Relaxed structures from a DFT study of CoCp2 adsorbed on fluorinated bixbyite In2O3(111), with 3.4 bridging F per nm²

They can include metastable forms and reference structures, such as a clean host or a free molecule. Learned potentials proposed many of the starting structures, and made any amorphous part.

A slab (C10CoF12H10In48O66, net moment 1 μB), relaxed in r2SCAN+rVV10 with the first 43 atoms held:
147
Lattice="14.3236 0 0 -7.1618 12.4046 0 0 0 30" pbc="T T F"
F 4.151 0.143 5.001
F 12.12 3.526 5
F 5.206 8.733 5
F -0.077 6.39 5.285
F 1.662 9.144 5.285
F -1.592 9.274 5.285
O 3.451 6.006 5.653
O -3.689 6.41 5.653
O 0.231 12.391 5.653
O 8.844 3.03 5.839
O 5.36 3.228 5.839
O 7.274 6.145 5.839
O 10.521 0.148 5.889
O 2.026 3.216 5.889
O 8.93 9.039 5.889
In -1.907 5.341 6.19
In 3.485 8.084 6.189
In -1.586 11.382 6.19
In 3.672 1.929 6.34
In 7.034 1.99 6.258
In 10.812 2.217 6.339
In 9.079 5.097 6.258
In 5.365 5.315 6.258
In 6.994 8.256 6.339
In -0.003 8.269 6.433
In 1.715 5.209 6.535
In -3.512 8.311 6.535
In 1.789 11.287 6.535
In 0.351 2.24 6.654
In -5.401 10.977 6.654
In 5.042 11.591 6.654
O 1.878 0.639 6.799
O 12.827 1.309 6.797
O 6.772 10.455 6.797
O -0.246 4.362 7.107
O 3.502 10.012 7.106
O -3.265 10.432 7.107
O 5.278 0.785 7.202
O 11.001 4.179 7.202
O 5.2 7.438 7.201
O -1.668 7.31 7.318
O 1.661 7.307 7.317
O -0.001 10.191 7.318
O 7.322 2.226 8.349
O 5.448 4.941 8.338
O 8.723 5.187 8.348
O 3.478 2.346 8.541
O 7.453 8.201 8.539
O 10.549 1.839 8.568
O 1.931 4.882 8.717
O -3.907 8.286 8.72
O 1.963 11.653 8.726
O 0.293 2.027 8.841
O -5.555 11.137 8.835
O 5.27 11.65 8.835
In 2.056 0.866 9.142
In 6.889 10.178 9.133
In 5.4 1.308 9.194
In 12.545 1.35 9.154
In 10.493 4.037 9.213
In 5.574 7.053 9.2
In -0.002 4.144 9.31
In -3.578 10.336 9.311
In 3.581 10.339 9.293
In 7.161 4.114 9.373
In 0.264 10.491 9.449
In 8.769 1.192 9.533
In 3.815 4.221 9.464
In 1.774 6.936 9.459
In 8.903 6.973 9.468
In -2.066 7.393 9.469
O -0.29 6.261 9.808
O 1.87 9.039 9.803
O -1.595 9.536 9.815
O -1.923 3.398 9.944
O 5.189 9.028 9.913
O -3.262 12.379 9.946
O 6.85 0.049 10.11
O 10.839 5.921 10.144
O 3.751 6.443 10.128
O 5.59 3.044 10.403
O 8.889 3.276 10.415
O 6.987 6.01 10.393
O 1.657 0.984 11.294
O 12.654 0.957 11.319
O 7.188 10.468 11.284
O 0.253 3.949 11.538
O 3.319 4.099 11.48
O 9.01 7.462 11.482
O -3.897 10.21 11.519
O 3.658 10.671 11.466
O 9.053 0.76 11.62
O 1.486 7.012 11.887
O -1.889 7.628 11.851
O 0.372 10.269 11.934
In -0.358 6.05 11.982
In 2.125 9.145 11.957
In -1.78 9.69 11.988
In -1.713 3.075 12.102
In 5.382 9.408 12.053
In -3.709 12.361 12.101
In 7.148 0.077 12.238
In -7.151 12.401 12.151
In 3.5 6.078 12.285
In 10.64 6.334 12.333
In 8.737 9.292 12.44
In 10.893 0.174 12.47
In 1.882 2.938 12.455
In 8.945 2.95 12.5
In 5.201 3.203 12.474
In 7.28 6.282 12.461
O -2.017 5.064 12.792
O 3.798 8.163 12.776
O -1.849 11.625 12.802
O 7.006 2.139 12.921
O 8.95 5.046 12.916
O 5.439 5.277 12.935
O 3.642 1.86 13.037
O 10.887 2.27 13.005
O 6.904 8.307 13.044
F -5.552 11.423 13.343
F 5.591 11.455 13.345
F 0.067 1.883 13.354
F 2.197 4.802 13.701
F -4.165 8.141 13.676
F 2.7 11.622 13.994
H 1.751 7.313 14.304
H 4.843 7.691 14.732
H 1.499 10.02 14.674
H 4.392 10.322 15.039
C 1.512 7.824 15.226
C 1.353 9.232 15.406
C 4.704 8.191 15.679
C 4.479 9.59 15.832
C 1.377 7.196 16.497
Co 2.887 8.551 16.527
H 1.49 6.138 16.68
C 1.11 9.467 16.791
C 4.612 7.585 16.965
H 4.688 6.528 17.168
C 4.262 9.85 17.217
H 0.99 10.438 17.247
C 1.128 8.211 17.467
H 4.021 10.811 17.645
C 4.34 8.61 17.921
H 1.015 8.06 18.529
H 4.179 8.466 18.978

A slab (C10CoF12H10In48O66, net moment 1 μB), relaxed in r2SCAN+rVV10 with the first 43 atoms held:
147
Lattice="14.3236 0 0 -7.1618 12.4046 0 0 0 30" pbc="T T F"
F 4.151 0.143 5.001
F 12.12 3.526 5
F 5.206 8.733 5
F -0.077 6.39 5.285
F 1.662 9.144 5.285
F -1.592 9.274 5.285
O 3.451 6.006 5.653
O -3.689 6.41 5.653
O 0.231 12.391 5.653
O 8.844 3.03 5.839
O 5.36 3.228 5.839
O 7.274 6.145 5.839
O 10.521 0.148 5.889
O 2.026 3.216 5.889
O 8.93 9.039 5.889
In -1.907 5.341 6.19
In 3.485 8.084 6.189
In -1.586 11.382 6.19
In 3.672 1.929 6.34
In 7.034 1.99 6.258
In 10.812 2.217 6.339
In 9.079 5.097 6.258
In 5.365 5.315 6.258
In 6.994 8.256 6.339
In -0.003 8.269 6.433
In 1.715 5.209 6.535
In -3.512 8.311 6.535
In 1.789 11.287 6.535
In 0.351 2.24 6.654
In -5.401 10.977 6.654
In 5.042 11.591 6.654
O 1.878 0.639 6.799
O 12.827 1.309 6.797
O 6.772 10.455 6.797
O -0.246 4.362 7.107
O 3.502 10.012 7.106
O -3.265 10.432 7.107
O 5.278 0.785 7.202
O 11.001 4.179 7.202
O 5.2 7.438 7.201
O -1.668 7.31 7.318
O 1.661 7.307 7.317
O -0.001 10.191 7.318
O 7.31 2.245 8.338
O 5.447 4.949 8.339
O 8.721 5.211 8.338
O 10.554 1.849 8.548
O 3.482 2.338 8.548
O 7.442 8.217 8.548
O 1.937 4.872 8.717
O -3.916 8.288 8.717
O 1.97 11.648 8.716
O 0.291 2.021 8.843
O -5.561 11.139 8.843
O 5.261 11.648 8.842
In 2.058 0.867 9.156
In 5.417 1.292 9.206
In 12.54 1.351 9.155
In 10.493 4.047 9.206
In 5.569 7.065 9.205
In 6.878 10.186 9.153
In -0.002 4.135 9.306
In -3.585 10.336 9.306
In 3.577 10.337 9.305
In 7.159 4.135 9.369
In 8.76 1.206 9.472
In 3.823 4.213 9.474
In 1.787 6.921 9.458
In 8.895 6.985 9.474
In -2.068 7.394 9.457
In 0.272 10.493 9.457
O -0.297 6.25 9.785
O 1.894 9.024 9.786
O -1.606 9.534 9.783
O -1.929 3.401 9.95
O 5.178 9.035 9.947
O -3.256 12.373 9.949
O 6.87 0.049 10.137
O 10.842 5.926 10.138
O 3.766 6.429 10.138
O 5.597 3.045 10.395
O 8.884 3.327 10.395
O 6.998 6.034 10.395
O 1.666 0.968 11.315
O 12.649 0.961 11.314
O 7.161 10.478 11.312
O 9.12 0.843 11.489
O 0.252 3.933 11.534
O 3.327 4.086 11.491
O 9.035 7.48 11.492
O -3.887 10.221 11.532
O 3.627 10.658 11.529
O 1.496 6.966 11.831
O -1.888 7.623 11.829
O 0.374 10.219 11.823
In -0.356 6.034 11.945
In -1.765 9.696 11.943
In 2.109 9.084 11.95
In -1.713 3.06 12.105
In 5.36 9.392 12.103
In -3.656 12.356 12.106
In 14.321 0.001 12.172
In 7.317 0.018 12.304
In 3.519 6.061 12.307
In 10.645 6.325 12.306
In 10.844 0.18 12.449
In 1.894 2.92 12.448
In 8.734 9.307 12.446
In 8.958 2.954 12.469
In 5.239 3.168 12.47
In 7.283 6.283 12.47
O -2.007 5.06 12.811
O 3.776 8.139 12.808
O -1.776 11.61 12.81
O 7.051 2.111 12.912
O 8.967 5.052 12.912
O 5.463 5.241 12.911
O 3.666 1.845 13.041
O 10.89 2.253 13.041
O 6.919 8.306 13.036
F 0.065 1.884 13.364
F -5.571 11.406 13.364
F 5.494 11.522 13.364
F 2.175 4.767 13.706
F -4.141 8.163 13.713
F 1.951 11.881 13.693
C -1.238 8.43 14.84
H -2.314 8.565 14.823
H -1.056 6.202 14.885
H 1.599 6.641 14.946
C -0.57 7.169 14.868
C 0.839 7.41 14.909
C 1.044 8.824 14.899
C -0.237 9.454 14.866
H -0.423 10.518 14.877
H 1.994 9.336 14.966
Co -0.08 8.271 16.501
H -2.403 8.57 17.999
H -0.56 10.535 18.038
H -1.106 6.212 18.07
H 1.538 6.721 18.142
C -0.651 7.189 18.122
C -1.336 8.435 18.085
H 1.875 9.393 18.141
C -0.359 9.477 18.104
C 0.751 7.458 18.159
C 0.93 8.873 18.162

A slab (C10CoF12H10In48O66, net moment 1 μB), relaxed in r2SCAN+rVV10 with the first 43 atoms held:
147
Lattice="14.3236 0 0 -7.1618 12.4046 0 0 0 30" pbc="T T F"
F 4.151 0.143 5.001
F 12.12 3.526 5
F 5.206 8.733 5
F -0.077 6.39 5.285
F 1.662 9.144 5.285
F -1.592 9.274 5.285
O 3.451 6.006 5.653
O -3.689 6.41 5.653
O 0.231 12.391 5.653
O 8.844 3.03 5.839
O 5.36 3.228 5.839
O 7.274 6.145 5.839
O 10.521 0.148 5.889
O 2.026 3.216 5.889
O 8.93 9.039 5.889
In -1.907 5.341 6.19
In 3.485 8.084 6.189
In -1.586 11.382 6.19
In 3.672 1.929 6.34
In 7.034 1.99 6.258
In 10.812 2.217 6.339
In 9.079 5.097 6.258
In 5.365 5.315 6.258
In 6.994 8.256 6.339
In -0.003 8.269 6.433
In 1.715 5.209 6.535
In -3.512 8.311 6.535
In 1.789 11.287 6.535
In 0.351 2.24 6.654
In -5.401 10.977 6.654
In 5.042 11.591 6.654
O 1.878 0.639 6.799
O 12.827 1.309 6.797
O 6.772 10.455 6.797
O -0.246 4.362 7.107
O 3.502 10.012 7.106
O -3.265 10.432 7.107
O 5.278 0.785 7.202
O 11.001 4.179 7.202
O 5.2 7.438 7.201
O -1.668 7.31 7.318
O 1.661 7.307 7.317
O -0.001 10.191 7.318
O 7.308 2.246 8.34
O 5.441 4.952 8.342
O 8.722 5.211 8.34
O 10.552 1.849 8.548
O 7.441 8.216 8.546
O 3.481 2.338 8.551
O 1.937 4.875 8.718
O -3.914 8.285 8.717
O 1.97 11.647 8.716
O 0.291 2.02 8.843
O -5.56 11.136 8.842
O 5.263 11.648 8.84
In 2.059 0.863 9.152
In 5.418 1.289 9.209
In 12.539 1.35 9.15
In 10.491 4.047 9.205
In 5.564 7.065 9.207
In 6.878 10.185 9.15
In 0 4.133 9.301
In -3.584 10.333 9.306
In 3.579 10.338 9.303
In 7.156 4.136 9.371
In 8.757 1.205 9.476
In 3.82 4.212 9.481
In 1.789 6.925 9.454
In 8.892 6.986 9.471
In -2.063 7.395 9.455
In 0.272 10.495 9.46
O -0.289 6.255 9.791
O 1.894 9.023 9.793
O -1.603 9.525 9.79
O -1.929 3.402 9.945
O 5.178 9.035 9.946
O -3.257 12.368 9.946
O 6.872 0.047 10.143
O 10.855 5.927 10.142
O 3.756 6.436 10.147
O 5.591 3.046 10.398
O 8.883 3.333 10.396
O 6.993 6.034 10.397
O 1.664 0.962 11.312
O 12.65 0.957 11.31
O 7.164 10.476 11.308
O 9.12 0.849 11.49
O 0.249 3.926 11.526
O 3.319 4.099 11.499
O 9.034 7.479 11.485
O -3.885 10.212 11.535
O 3.638 10.666 11.521
O 0.382 10.218 11.838
In -0.36 6.014 11.94
O 1.48 6.979 11.898
O -1.875 7.622 11.873
In -1.757 9.703 11.948
In 2.13 9.104 11.954
In -1.713 3.046 12.094
In 5.368 9.395 12.104
In -3.653 12.353 12.104
In 7.158 12.401 12.172
In 7.324 0.013 12.327
In 3.514 6.07 12.317
In 10.642 6.323 12.302
In 1.894 2.905 12.437
In 8.733 9.305 12.44
In 10.844 0.183 12.453
In 8.957 2.953 12.47
In 5.241 3.169 12.475
In 7.281 6.281 12.472
O -2.011 5.046 12.82
O 3.786 8.145 12.807
O -1.777 11.617 12.795
O 7.052 2.114 12.914
O 8.968 5.053 12.917
O 5.458 5.244 12.916
O 3.668 1.843 13.032
O 10.893 2.258 13.044
O 6.925 8.306 13.038
F 0.059 1.885 13.362
F -5.572 11.402 13.363
F 5.501 11.52 13.361
F 2.147 4.707 13.726
H 0.231 8.012 13.71
F -4.153 8.119 13.718
F 1.972 11.894 13.683
H -2.349 8.413 14.522
C -0.089 8.461 14.64
H -1.65 5.255 14.888
C -1.439 8.67 15.06
H 1.015 5.25 15.241
C 0.782 8.848 15.699
H 1.859 8.771 15.687
C -1.139 5.503 15.817
C 0.276 5.507 15.998
Co -0.485 7.375 16.291
C -1.393 9.188 16.387
C -0.028 9.295 16.782
C -1.739 5.969 17.023
H -2.253 9.413 16.999
H -2.795 6.127 17.179
C 0.547 5.972 17.319
H 1.527 6.128 17.743
H 0.332 9.62 17.746
C -0.698 6.255 17.957
H -0.827 6.66 18.949

A slab (C10CoF12H10In48O66, net moment 1 μB), relaxed in r2SCAN+rVV10 with the first 43 atoms held:
147
Lattice="14.3236 0 0 -7.1618 12.4046 0 0 0 30" pbc="T T F"
F 4.151 0.143 5.001
F 12.12 3.526 5
F 5.206 8.733 5
F -0.077 6.39 5.285
F 1.662 9.144 5.285
F -1.592 9.274 5.285
O 3.451 6.006 5.653
O -3.689 6.41 5.653
O 0.231 12.391 5.653
O 8.844 3.03 5.839
O 5.36 3.228 5.839
O 7.274 6.145 5.839
O 10.521 0.148 5.889
O 2.026 3.216 5.889
O 8.93 9.039 5.889
In -1.907 5.341 6.19
In 3.485 8.084 6.189
In -1.586 11.382 6.19
In 3.672 1.929 6.34
In 7.034 1.99 6.258
In 10.812 2.217 6.339
In 9.079 5.097 6.258
In 5.365 5.315 6.258
In 6.994 8.256 6.339
In -0.003 8.269 6.433
In 1.715 5.209 6.535
In -3.512 8.311 6.535
In 1.789 11.287 6.535
In 0.351 2.24 6.654
In -5.401 10.977 6.654
In 5.042 11.591 6.654
O 1.878 0.639 6.799
O 12.827 1.309 6.797
O 6.772 10.455 6.797
O -0.246 4.362 7.107
O 3.502 10.012 7.106
O -3.265 10.432 7.107
O 5.278 0.785 7.202
O 11.001 4.179 7.202
O 5.2 7.438 7.201
O -1.668 7.31 7.318
O 1.661 7.307 7.317
O -0.001 10.191 7.318
O 7.319 2.25 8.341
O 5.45 4.952 8.339
O 8.723 5.208 8.345
O 3.483 2.333 8.546
O 10.545 1.862 8.554
O 7.441 8.21 8.555
O 1.933 4.871 8.714
O -3.913 8.287 8.724
O 1.973 11.639 8.71
O 0.288 2.022 8.844
O -5.561 11.135 8.841
O 5.255 11.65 8.842
In 6.877 10.188 9.147
In 2.056 0.865 9.153
In 5.415 1.279 9.21
In 12.537 1.352 9.152
In 10.496 4.056 9.21
In 5.557 7.065 9.207
In -0.003 4.136 9.309
In -3.58 10.335 9.307
In 3.574 10.329 9.307
In 8.755 1.19 9.45
In 7.155 4.135 9.371
In -2.04 7.405 9.447
In 3.819 4.211 9.464
In 1.785 6.92 9.461
In 8.896 6.985 9.475
In 0.275 10.483 9.459
O -0.292 6.246 9.805
O 1.891 9.021 9.801
O -1.601 9.533 9.797
O -1.933 3.401 9.949
O 5.18 9.038 9.944
O -3.262 12.367 9.951
O 6.877 0.038 10.132
O 10.852 5.95 10.137
O 3.759 6.419 10.136
O 5.601 3.037 10.386
O 8.887 3.391 10.441
O 6.986 6.027 10.409
O 1.662 0.965 11.309
O 12.642 0.96 11.311
O 7.165 10.474 11.303
O 9.133 0.832 11.453
O 0.243 3.927 11.54
O 3.326 4.066 11.474
O 8.993 7.412 11.525
O -3.89 10.187 11.526
O 3.619 10.658 11.531
O 1.497 6.964 11.849
O -1.831 7.641 11.85
O 0.387 10.215 11.855
In -0.336 6.017 11.984
In 2.115 9.071 11.979
In -1.752 9.705 11.973
In -1.717 3.058 12.104
In 5.354 9.412 12.102
In -3.671 12.347 12.109
In 14.321 -0.001 12.165
In 3.487 6.042 12.319
In -3.595 6.426 12.275
In 0.158 12.389 12.316
In 10.855 0.17 12.448
In 8.947 2.829 12.445
In 8.734 9.302 12.435
In 1.89 2.913 12.455
In 5.219 3.15 12.451
In 7.205 6.331 12.471
O -2.039 5.064 12.781
O 3.805 8.12 12.768
O -1.791 11.624 12.775
O 7.029 2.077 12.885
O 5.45 5.226 12.898
O 3.658 1.836 13.042
O 10.889 2.247 13.052
O 8.992 5.027 13.065
O 6.917 8.339 13.056
F -5.56 11.402 13.345
F 5.503 11.508 13.35
F 0.047 1.874 13.352
F 2.181 4.737 13.669
F -4.147 8.099 13.683
F 1.956 11.994 13.681
C 9.133 5.04 14.6
H 10.186 5.263 14.782
C 8.172 5.982 15.241
H 8.283 7.059 15.227
H 9.255 2.861 15.271
C 8.677 3.779 15.253
C 7.286 3.885 15.582
C 6.965 5.276 15.575
H 6.619 3.07 15.819
H 6.005 5.713 15.799
Co 8.347 4.871 16.909
H 10.949 4.418 17.828
H 9.952 6.915 17.925
C 9.955 4.695 18.142
C 9.43 6.011 18.2
H 8.982 2.717 18.545
C 8.91 3.793 18.526
C 8.066 5.93 18.628
H 7.389 6.762 18.738
C 7.753 4.56 18.845
H 6.795 4.167 19.148

A slab (C10CoF12H10In48O66, net moment 1 μB), relaxed in r2SCAN+rVV10 with the first 43 atoms held:
147
Lattice="14.3236 0 0 -7.1618 12.4046 0 0 0 30" pbc="T T F"
F 4.151 0.143 5.001
F 12.12 3.526 5
F 5.206 8.733 5
F -0.077 6.39 5.285
F 1.662 9.144 5.285
F -1.592 9.274 5.285
O 3.451 6.006 5.653
O -3.689 6.41 5.653
O 0.231 12.391 5.653
O 8.844 3.03 5.839
O 5.36 3.228 5.839
O 7.274 6.145 5.839
O 10.521 0.148 5.889
O 2.026 3.216 5.889
O 8.93 9.039 5.889
In -1.907 5.341 6.19
In 3.485 8.084 6.189
In -1.586 11.382 6.19
In 3.672 1.929 6.34
In 7.034 1.99 6.258
In 10.812 2.217 6.339
In 9.079 5.097 6.258
In 5.365 5.315 6.258
In 6.994 8.256 6.339
In -0.003 8.269 6.433
In 1.715 5.209 6.535
In -3.512 8.311 6.535
In 1.789 11.287 6.535
In 0.351 2.24 6.654
In -5.401 10.977 6.654
In 5.042 11.591 6.654
O 1.878 0.639 6.799
O 12.827 1.309 6.797
O 6.772 10.455 6.797
O -0.246 4.362 7.107
O 3.502 10.012 7.106
O -3.265 10.432 7.107
O 5.278 0.785 7.202
O 11.001 4.179 7.202
O 5.2 7.438 7.201
O -1.668 7.31 7.318
O 1.661 7.307 7.317
O -0.001 10.191 7.318
O 7.31 2.244 8.338
O 5.447 4.949 8.338
O 8.721 5.21 8.338
O 10.554 1.848 8.548
O 3.482 2.338 8.548
O 7.442 8.217 8.548
O 1.938 4.871 8.716
O -3.915 8.288 8.716
O 1.969 11.648 8.717
O 0.291 2.02 8.843
O -5.561 11.138 8.843
O 5.261 11.648 8.843
In 2.058 0.865 9.154
In 5.417 1.292 9.206
In 12.539 1.351 9.156
In 10.492 4.047 9.206
In 5.569 7.065 9.205
In 6.879 10.186 9.154
In -0.002 4.133 9.305
In -3.583 10.336 9.306
In 3.577 10.337 9.306
In 7.159 4.135 9.369
In 8.76 1.206 9.473
In 3.823 4.212 9.474
In 1.788 6.919 9.457
In 8.895 6.985 9.473
In -2.067 7.395 9.457
In 0.27 10.493 9.458
O -0.297 6.248 9.781
O 1.893 9.024 9.786
O -1.605 9.534 9.786
O 5.177 9.036 9.948
O -3.256 12.373 9.948
O -1.93 3.401 9.95
O 6.87 0.048 10.138
O 10.842 5.927 10.138
O 3.767 6.428 10.137
O 5.596 3.045 10.395
O 8.884 3.327 10.395
O 6.997 6.033 10.395
O 1.665 0.965 11.313
O 12.648 0.961 11.315
O 7.162 10.477 11.313
O 9.118 0.842 11.49
O 0.251 3.931 11.532
O 3.325 4.086 11.491
O 9.031 7.48 11.49
O -3.886 10.219 11.531
O 3.625 10.658 11.533
O 1.499 6.96 11.828
O -1.881 7.621 11.825
O 0.376 10.217 11.83
In -0.357 6.03 11.939
In 2.109 9.081 11.948
In -1.763 9.691 11.951
In -1.715 3.061 12.107
In 5.363 9.393 12.104
In -3.655 12.354 12.104
In 14.32 -0.001 12.172
In 7.314 0.018 12.307
In 3.522 6.06 12.305
In 10.646 6.331 12.306
In 1.893 2.914 12.446
In 8.739 9.305 12.448
In 10.842 0.181 12.45
In 8.957 2.956 12.47
In 5.238 3.168 12.47
In 7.283 6.283 12.469
O -2.008 5.062 12.812
O 3.778 8.138 12.809
O -1.777 11.609 12.808
O 7.05 2.113 12.912
O 8.967 5.053 12.912
O 5.463 5.241 12.911
O 3.667 1.842 13.037
O 10.889 2.254 13.042
O 6.922 8.307 13.04
F 0.065 1.881 13.363
F -5.57 11.404 13.364
F 5.493 11.52 13.364
F 2.17 4.747 13.713
F -4.114 8.163 13.697
F 1.941 11.898 13.701
H 1.178 6.299 14.811
H -1.513 6.549 14.814
C 0.623 7.23 14.836
C -0.803 7.365 14.835
C 1.183 8.542 14.893
C -1.121 8.756 14.882
H 2.239 8.772 14.946
H -2.123 9.161 14.926
C 0.108 9.484 14.93
H 0.224 10.556 14.993
Co -0.013 8.203 16.499
H 1.15 6.159 17.981
H -1.532 6.404 17.975
C 0.599 7.082 18.074
C -0.823 7.212 18.07
C 1.161 8.388 18.15
C -1.14 8.599 18.145
H 2.212 8.627 18.123
H -2.131 9.025 18.113
C 0.086 9.327 18.18
H 0.186 10.401 18.187
